DFT results

[DD-PBE0] ScGaAlN3 in I4mm, at 2.5 GPa: calculated band gap = 1.5 eV
[HSE06] CeIrPt in Imma: calculated band gap = 0.0 eV